Calculated properties

* GaAs (P42/mnm), Sn substituting for As, 1 in 16: MACE-MPA-0 (machine-learned potential) substitution energy E_sub 1.0 eV